[GGA-PBE] C15 HfFe2 (Fd-3m): density of states within about 0.4 eV of the Fermi level = 0.790 states/eV per atom, spin polarisation near the Fermi level = -7.56 %, largest spin moment on one atom = 1.917 μB
[GGA-PBE] cubic Ti₃Sb: density of states within about 0.4 eV of the Fermi level = 1.524 states/eV per atom